a single Zr atom adsorbed at a close-packed step of Al(100) was studied in r2SCAN+rVV10 (remark: the adatom is metastable, as it's lower once it enters or rearranges the surface), where its closest Al contact distance at the base of the step equals 2.67 angstrom and its absolute Hirshfeld spin moment at the foot of the step equals 0.00 μ_B.